Calculated properties

When Ag substituting for Al at the coincidence interface of Al-terminated θ-CuAl2(001) with two sheets of graphene (one solute atom per 1.08 nm², matched at 3:20 surface cells, rotated by 15°, graphene strained by 3.5% and -0.4%) is calculated with RPBE+D4 (remark: not checked against measurements; an idealized interface, with no sites tried inside the graphene; its dispersion energy is unsure; its electronic state is unsure), the segregation energy from a substitutional site in bulk CuAl2 (negative if bound) (most stable site) is -0.44 eV.

We ran a mean-field microkinetic model on optB88-vdW//rev-vdW-DF2 (worse than guessing on published processes) on ABC-type thermal Ir ALD on Ir(111) (A = Ir(hfac)(CO)2, B = O3, C = H2) (doses: 10 Pa for 2 s then 100 Pa for 10 s then 100 Pa for 10 s, with 5 s purges, hfac: hexafluoroacetylacetonate) (remark: this model missed its lab check; the model has no sink for the precursor's carbon, so any that stays limits growth; no growth of Ir; that may be false, as this functional puts deposition too far uphill) and found that its net Ir growth per cycle (100 °C) is 0.00 atoms/nm².

We ran HSE06-D3(BJ)//r2SCAN+rVV10 on the reaction O-H* + ZnEt2 → O-ZnEt* + C2H6 (first ligand exchange) on AlN(10-10), with one OH on each top Al and one H on each top N (0.93 nm² cell) and found that its lowest unoccupied level of the slab (after the step, with any gaseous product gone, relative to vacuum) is -1.78 eV.

We ran DFT-HSE06 on a Si dangling bond (backed by three Si, a centre of the Pb family) with added F near the interface of SiO2 on Si(001) (model 2) (1.3 Å into the Si from interface 2) (remark: one site in one model; the site was built around H, so may be tight; a lower structure may be missing; not checked against measurements) and found that its binding energy (positive if bound) relative to interstitial F 7.2 Å into the Si (Fermi level at the VBM of Si) is 2.29 eV, its binding energy (positive if bound) relative to interstitial F 7.2 Å into the Si (Fermi level at mid-gap of Si) is 2.85 eV and its binding energy (positive if bound) relative to interstitial F 7.2 Å into the Si (Fermi level at the CBM of Si) is 2.29 eV.